{"compound": "amorphous InGaZnO4 of low density (4.75 g/cm³)", "system": "O atom (bonded to 3 In; 3.19 Å from the defect) at an O vacancy holding one H (charge +1; as H on metal; the missing O was bonded to 2 In and 1 Ga; nearest metals Ga at 1.8 Å, In at 2.3 Å, In at 2.7 Å, Zn at 3.2 Å and In at 3.5 Å)", "method": "r²SCAN", "remark": "such values missed their lab check; a learned potential made the glass", "¹⁷O quadrupolar coupling constant C_Q [MHz]": 4.22, "EFG asymmetry parameter η": 0.61}